| compound | functional | remark | 0 K thermochemical limit for the reaction [eV] |
|---|---|---|---|
| the gas-phase dissociative ionization e⁻ + Ti(MeCp)I3 → Ti(MeCp)I2⁺ + I + 2 e⁻ | ωB97M-V//ωB97X-D3(BJ) | not checked against measurements | 9.55 |